Task: estimate the DFT (LDA) result for tetragonal Al2In6Ba [#123].
Answer: ΔE_f -0.13 eV/atom

Q: What does HSEsol+SOC give for rhombohedral RhRbS2 [#160]?
A: The calculated E_g^dir is 2.363 eV and the hole eff. mass (directional harmonic avg.) is 1.208 mₑ.